Calculated properties

We ran GGA-PBEsol on Li12As2BiP (space group Imm2) (uniaxial strain ε = -1.2% along [010]) (remark: doubtful) and found that its hole mass (harmonic mean over directions) is 0.393 m_e.
When silver selenogallate (AgGaSe2) (space group Ibam) is calculated with mTASK, the hole mass (harmonic mean over directions) is 0.779 m_e.